Relaxed structures from a DFT study of anatase TiO2 with 1 In for Ti and 1 interstitial Li in 16 formula units; lowest arrangement found, stress-free

They can include metastable forms, forms that only their symmetry keeps from distorting, and reference structures, such as a clean host or a free molecule. Many lattices were held, and may come from another functional. Learned potentials proposed many of the starting structures, and made any amorphous part.

A crystal, started in the anatase structure (InLiTi15O32), loosely relaxed in PBEsol with the lattice free:
{"group": "Pm", "cell": {"a": 7.584, "b": 7.62, "c": 9.625, "beta": 90.15}, "sites": [["In", "1a", 0.4979, 0, 0.0022], ["Li", "1a", 0.7492, 0, 0.7189], ["O", "1a", 0.2348, 0, 0.0569], ["O", "1a", 0.246, 0, 0.4642], ["O", "1a", 0.4993, 0, 0.2294], ["O", "1a", 0.5113, 0, 0.7758], ["O", "1a", 0.7521, 0, 0.4702], ["O", "1a", 0.7616, 0, 0.0579], ["O", "1a", 0.9852, 0, 0.795], ["O", "1a", 0.9993, 0, 0.221], ["O", "1b", 0.2478, 0.5, 0.0474], ["O", "1b", 0.248, 0.5, 0.4601], ["O", "1b", 0.4995, 0.5, 0.2081], ["O", "1b", 0.4998, 0.5, 0.7811], ["O", "1b", 0.7491, 0.5, 0.4593], ["O", "1b", 0.7503, 0.5, 0.0468], ["O", "1b", 0.9991, 0.5, 0.7946], ["O", "1b", 0.9993, 0.5, 0.2097], ["O", "2c", 0.0011, 0.2515, 0.9575], ["O", "2c", 0.247, 0.2468, 0.7086], ["O", "2c", 0.2471, 0.2523, 0.2973], ["O", "2c", 0.4965, 0.2647, 0.9471], ["O", "2c", 0.4983, 0.2542, 0.5404], ["O", "2c", 0.7513, 0.2481, 0.7069], ["O", "2c", 0.7515, 0.2519, 0.2972], ["O", "2c", 0.999, 0.2548, 0.545], ["Ti", "1a", 0.2564, 0, 0.2598], ["Ti", "1a", 0.7583, 0, 0.2598], ["Ti", "1a", 0.9991, 0, 0.0063], ["Ti", "1b", 0.0004, 0.5, 0.0047], ["Ti", "1b", 0.2501, 0.5, 0.2536], ["Ti", "1b", 0.4985, 0.5, 0.0019], ["Ti", "1b", 0.7498, 0.5, 0.2506], ["Ti", "2c", 0.0041, 0.2551, 0.7534], ["Ti", "2c", 0.2457, 0.2509, 0.4992], ["Ti", "2c", 0.4953, 0.257, 0.7456], ["Ti", "2c", 0.7484, 0.2548, 0.4986]]}

A crystal, started in the anatase structure (1 In, 1 Li, 32 O and 15 Ti atoms), loosely relaxed in PBEsol with the lattice free:
49
Lattice="7.5997 -0.0001 0.0065 -0.0001 7.5876 0.0051 0.008 0.0063 9.6711" pbc="T T T"
O 3.847 1.863 0.406
O 7.564 1.865 0.406
O 3.841 5.69 0.411
O 7.57 5.688 0.411
O 3.864 3.775 2.003
O 7.562 3.775 2.004
O 0.133 7.57 1.99
O 3.706 7.57 1.998
Ti 3.876 1.908 2.374
Ti 7.575 1.91 2.374
Ti 3.869 5.635 2.384
Ti 7.584 5.632 2.384
O 1.917 1.896 2.726
O 1.917 5.664 2.728
Li 1.919 7.577 2.699
O 5.72 1.803 2.769
O 5.72 5.744 2.775
O 3.848 1.909 4.338
O 7.586 1.91 4.342
O 3.846 5.653 4.346
O 7.588 5.651 4.35
Ti 1.917 1.962 4.713
Ti 1.916 5.755 4.734
Ti 5.717 1.889 4.82
Ti 5.717 5.678 4.819
O 1.916 7.577 4.809
O 1.916 3.781 5.047
O 5.713 3.78 5.238
O 5.716 7.574 5.239
O 1.917 1.718 6.642
O 1.917 5.839 6.664
O 5.718 1.871 6.784
O 5.718 5.688 6.788
In 1.914 3.78 7.193
Ti 5.71 3.781 7.236
Ti 5.716 7.573 7.217
Ti 1.917 7.579 7.305
O 3.909 3.776 7.732
O 7.521 3.776 7.733
O 3.838 7.573 7.681
O 7.597 7.573 7.684
O 1.917 7.584 9.218
O 5.709 3.788 9.301
O 5.716 7.575 9.255
O 1.918 3.782 9.384
Ti 3.845 7.575 9.647
Ti 7.582 7.575 9.649
Ti 3.759 3.784 9.672
Ti 7.534 3.784 9.662

A crystal, started in the anatase structure (InLiTi15O32), loosely relaxed in PBEsol with the lattice free:
{"group": "Pm", "cell": {"a": 7.591, "b": 7.62, "c": 9.607, "beta": 90.05}, "sites": [["In", "1a", 0.7492, 0, 0.5032], ["Li", "1a", 0.7495, 0, 0.9706], ["O", "1a", 0.0127, 0, 0.4466], ["O", "1a", 0.2484, 0, 0.2801], ["O", "1a", 0.2497, 0, 0.7059], ["O", "1a", 0.4864, 0, 0.4461], ["O", "1a", 0.5096, 0, 0.0369], ["O", "1a", 0.7497, 0, 0.7369], ["O", "1a", 0.75, 0, 0.2736], ["O", "1a", 0.9897, 0, 0.0364], ["O", "1b", 0.0004, 0.5, 0.4576], ["O", "1b", 0.0011, 0.5, 0.0421], ["O", "1b", 0.2494, 0.5, 0.2947], ["O", "1b", 0.2497, 0.5, 0.7077], ["O", "1b", 0.4987, 0.5, 0.4577], ["O", "1b", 0.4993, 0.5, 0.0425], ["O", "1b", 0.7495, 0.5, 0.296], ["O", "1b", 0.7499, 0.5, 0.7201], ["O", "2c", 0.0029, 0.255, 0.7964], ["O", "2c", 0.0035, 0.253, 0.2056], ["O", "2c", 0.2498, 0.251, 0.5448], ["O", "2c", 0.2502, 0.2463, 0.9608], ["O", "2c", 0.495, 0.2528, 0.2059], ["O", "2c", 0.4969, 0.2551, 0.7965], ["O", "2c", 0.7495, 0.2628, 0.5556], ["O", "2c", 0.7499, 0.2492, 0.9637], ["Ti", "1a", 0.2489, 0, 0.4988], ["Ti", "1a", 0.4884, 0, 0.2454], ["Ti", "1a", 0.9925, 0, 0.2446], ["Ti", "1b", 0.2495, 0.5, 0.5021], ["Ti", "1b", 0.4984, 0.5, 0.2537], ["Ti", "1b", 0.7496, 0.5, 0.5031], ["Ti", "1b", 0.9995, 0.5, 0.2535], ["Ti", "2c", 0.0067, 0.2561, 0.002], ["Ti", "2c", 0.25, 0.2499, 0.748], ["Ti", "2c", 0.4947, 0.256, 0.0022], ["Ti", "2c", 0.7499, 0.2556, 0.756]]}

A crystal, started in the anatase structure (InLiTi15O32), loosely relaxed in PBEsol with the lattice free:
{"group": "Pm", "cell": {"a": 7.599, "b": 7.598, "c": 9.639, "beta": 90.08}, "sites": [["In", "1b", 0.749, 0.5, 0.4985], ["Li", "1a", 0.5002, 0, 0.7561], ["O", "1a", 0.0016, 0, 0.4547], ["O", "1a", 0.0026, 0, 0.042], ["O", "1a", 0.2504, 0, 0.2926], ["O", "1a", 0.26, 0, 0.7071], ["O", "1a", 0.4993, 0, 0.4561], ["O", "1a", 0.5, 0, 0.039], ["O", "1a", 0.7415, 0, 0.72], ["O", "1a", 0.7499, 0, 0.2937], ["O", "1b", 0.0027, 0.5, 0.0376], ["O", "1b", 0.0124, 0.5, 0.444], ["O", "1b", 0.2487, 0.5, 0.2814], ["O", "1b", 0.2509, 0.5, 0.7058], ["O", "1b", 0.4863, 0.5, 0.4446], ["O", "1b", 0.4978, 0.5, 0.0377], ["O", "1b", 0.7492, 0.5, 0.2721], ["O", "1b", 0.7503, 0.5, 0.7261], ["O", "2c", 0.0022, 0.2475, 0.2044], ["O", "2c", 0.0032, 0.245, 0.7939], ["O", "2c", 0.2476, 0.2491, 0.5445], ["O", "2c", 0.2508, 0.2512, 0.9566], ["O", "2c", 0.4973, 0.2474, 0.2043], ["O", "2c", 0.4986, 0.2429, 0.7942], ["O", "2c", 0.7514, 0.2499, 0.9613], ["O", "2c", 0.7531, 0.2358, 0.5553], ["Ti", "1a", 0.2483, 0, 0.4969], ["Ti", "1a", 0.4999, 0, 0.2498], ["Ti", "1a", 0.7519, 0, 0.5], ["Ti", "1a", 0.9994, 0, 0.2489], ["Ti", "1b", 0.2482, 0.5, 0.4937], ["Ti", "1b", 0.4896, 0.5, 0.2442], ["Ti", "1b", 0.991, 0.5, 0.2421], ["Ti", "2c", 0.0044, 0.2489, 0.0025], ["Ti", "2c", 0.2458, 0.2553, 0.7491], ["Ti", "2c", 0.5013, 0.2512, 0.0023], ["Ti", "2c", 0.7561, 0.2532, 0.7573]]}

A crystal, started in the anatase structure (InLiTi15O32), loosely relaxed in PBEsol with the lattice free:
{"group": "C2", "cell": {"a": 10.749, "b": 10.763, "c": 9.617, "beta": 90.06}, "sites": [["In", "2a", 0, 0.7434, 0], ["Li", "2a", 0, 0.0022, 0], ["O", "4c", 0.0002, 0.7492, 0.7739], ["O", "4c", 0.0005, 0.499, 0.7048], ["O", "4c", 0.001, 0.0034, 0.7059], ["O", "4c", 0.0018, 0.253, 0.7934], ["O", "4c", 0.1203, 0.1222, 0.9558], ["O", "4c", 0.1234, 0.8878, 0.0529], ["O", "4c", 0.1243, 0.1274, 0.5418], ["O", "4c", 0.1246, 0.3759, 0.4578], ["O", "4c", 0.1252, 0.8769, 0.4625], ["O", "4c", 0.1262, 0.3731, 0.0426], ["O", "4c", 0.1269, 0.6244, 0.5373], ["O", "4c", 0.1356, 0.6197, 0.945], ["O", "4c", 0.2466, 0.2498, 0.2953], ["O", "4c", 0.2484, 0.5013, 0.205], ["O", "4c", 0.2494, 0.25, 0.705], ["O", "4c", 0.2496, 0.4966, 0.7818], ["Ti", "2a", 0, 0.2553, 0], ["Ti", "2b", 0, 0.0041, 0.5], ["Ti", "2b", 0, 0.502, 0.5], ["Ti", "4c", 0.1188, 0.8696, 0.2603], ["Ti", "4c", 0.1241, 0.3765, 0.2532], ["Ti", "4c", 0.1269, 0.1275, 0.7477], ["Ti", "4c", 0.1332, 0.6185, 0.7415], ["Ti", "4c", 0.2464, 0.4978, 0.9974], ["Ti", "4c", 0.249, 0.252, 0.4989]]}

A crystal, started in the anatase structure (1 In, 1 Li, 32 O and 15 Ti atoms), relaxed in PBEsol with the lattice free:
49
Lattice="7.5907 0 -0.0033 0 7.6221 0.0012 -0.004 0.0015 9.6059" pbc="T T T"
Ti 3.789 3.806 0.013
Ti 7.585 3.803 0.019
In 7.582 7.614 0.023
O 3.792 1.909 0.423
O 3.792 5.705 0.423
O 7.585 1.998 0.523
O 7.585 5.613 0.53
O 3.791 3.807 1.988
O 3.79 7.618 1.971
O 7.587 3.799 2.107
O 7.586 0.002 2.267
Ti 3.792 1.897 2.375
Ti 3.792 5.711 2.374
Ti 7.587 1.9 2.451
Ti 7.587 5.624 2.45
O 1.918 1.94 2.842
O 5.665 1.94 2.841
O 1.916 5.674 2.841
O 5.667 5.674 2.839
O 3.793 1.874 4.42
O 7.586 1.893 4.446
O 3.793 5.741 4.418
O 7.586 5.717 4.446
Li 7.583 7.613 4.515
Ti 1.944 1.951 4.815
Ti 5.649 1.951 4.815
Ti 1.945 5.67 4.816
Ti 5.649 5.67 4.816
O 1.816 7.618 5.147
O 1.902 3.808 5.201
O 5.683 3.808 5.203
O 5.761 7.618 5.15
O 1.918 1.925 6.771
O 5.651 1.923 6.773
O 1.92 5.691 6.772
O 5.649 5.692 6.774
Ti 1.837 7.619 7.147
Ti 1.889 3.808 7.231
Ti 5.676 3.807 7.231
Ti 5.601 7.619 7.153
O 7.586 7.617 7.422
O 3.778 7.62 7.488
O 3.786 3.806 7.626
O 7.581 3.807 7.638
O 1.988 7.618 9.088
O 5.584 7.618 9.081
O 1.895 3.809 9.192
O 5.678 3.809 9.191
Ti 3.781 7.619 9.588

A crystal, started in the anatase structure (InLiTi15O32), relaxed in r2SCAN+rVV10 with the lattice free:
{"group": "Pm", "cell": {"a": 7.6, "b": 7.631, "c": 9.573, "beta": 90.04}, "sites": [["In", "1b", 0.9988, 0.5, 0.0029], ["Li", "1b", 0.9992, 0.5, 0.4695], ["O", "1a", 0.25, 0, 0.9577], ["O", "1a", 0.251, 0, 0.541], ["O", "1a", 0.4991, 0, 0.7935], ["O", "1a", 0.4994, 0, 0.2076], ["O", "1a", 0.7484, 0, 0.5413], ["O", "1a", 0.7484, 0, 0.9578], ["O", "1a", 0.9991, 0, 0.7948], ["O", "1a", 0.9996, 0, 0.2199], ["O", "1b", 0.239, 0.5, 0.5354], ["O", "1b", 0.2616, 0.5, 0.9471], ["O", "1b", 0.4986, 0.5, 0.7794], ["O", "1b", 0.4994, 0.5, 0.2058], ["O", "1b", 0.7365, 0.5, 0.9467], ["O", "1b", 0.7595, 0.5, 0.5357], ["O", "1b", 0.9993, 0.5, 0.2371], ["O", "1b", 0.9995, 0.5, 0.7728], ["O", "2c", 0.2524, 0.2449, 0.2951], ["O", "2c", 0.2531, 0.2473, 0.7057], ["O", "2c", 0.4993, 0.2491, 0.0434], ["O", "2c", 0.4997, 0.254, 0.4606], ["O", "2c", 0.745, 0.2474, 0.7059], ["O", "2c", 0.7466, 0.2449, 0.2951], ["O", "2c", 0.9992, 0.2375, 0.0541], ["O", "2c", 0.9995, 0.251, 0.4635], ["Ti", "1a", 0.2493, 0, 0.753], ["Ti", "1a", 0.4991, 0, 0.0016], ["Ti", "1a", 0.7483, 0, 0.7531], ["Ti", "1a", 0.9992, 0, 0.0027], ["Ti", "1b", 0.2443, 0.5, 0.7448], ["Ti", "1b", 0.4986, 0.5, 0.9973], ["Ti", "1b", 0.7413, 0.5, 0.7452], ["Ti", "2c", 0.2561, 0.244, 0.5014], ["Ti", "2c", 0.4996, 0.2505, 0.2471], ["Ti", "2c", 0.7442, 0.244, 0.5014], ["Ti", "2c", 0.9996, 0.2445, 0.2549]]}

A crystal, started in the anatase structure (InLiTi15O32), relaxed in LDA with the lattice free:
{"group": "Pmm2", "cell": {"a": 7.528, "b": 7.563, "c": 9.518}, "sites": [["In", "1d", 0.5, 0.5, 0.003], ["Li", "1d", 0.5, 0.5, 0.4672], ["O", "1a", 0, 0, 0.2075], ["O", "1a", 0, 0, 0.7937], ["O", "1b", 0, 0.5, 0.2059], ["O", "1b", 0, 0.5, 0.7804], ["O", "1c", 0.5, 0, 0.2191], ["O", "1c", 0.5, 0, 0.7947], ["O", "1d", 0.5, 0.5, 0.2377], ["O", "1d", 0.5, 0.5, 0.7728], ["O", "2e", 0.2493, 0, 0.9575], ["O", "2e", 0.2494, 0, 0.5416], ["O", "2f", 0.2376, 0.5, 0.9464], ["O", "2f", 0.2611, 0.5, 0.5355], ["O", "2g", 0, 0.2492, 0.0436], ["O", "2g", 0, 0.2547, 0.4603], ["O", "2h", 0.5, 0.2377, 0.0546], ["O", "2h", 0.5, 0.2509, 0.4636], ["O", "4i", 0.2452, 0.2474, 0.7056], ["O", "4i", 0.2472, 0.2444, 0.2955], ["Ti", "1a", 0, 0, 0.0016], ["Ti", "1b", 0, 0.5, 0.9978], ["Ti", "1c", 0.5, 0, 0.0025], ["Ti", "2e", 0.2494, 0, 0.7528], ["Ti", "2f", 0.2484, 0.5, 0.7445], ["Ti", "2g", 0, 0.2503, 0.2474], ["Ti", "2h", 0.5, 0.2443, 0.2553], ["Ti", "4i", 0.2443, 0.2443, 0.5015]]}
